Computed values

Task: estimate the HSE06 hybrid DFT result for C on Si's site next to N on C's site in 3C-SiC (space group F-43m) (3C polytype, charge 0, spin 1/2, about C3v symmetry, nucleus: C with 4 Si at 1.87 to 1.89 Å, 3.55 Å from the atom with the most spin, mean of 3 alike).
Answer: smallest-magnitude principal value of the ¹³C hyperfine tensor 8.72 MHz, ¹³C hyperfine tensor eigenvalue with the second-largest absolute value 8.78 MHz, principal ¹³C hyperfine coupling constant of largest magnitude 9.41 MHz and core-polarization contribution to the ¹³C isotropic hyperfine coupling constant 0.38 MHz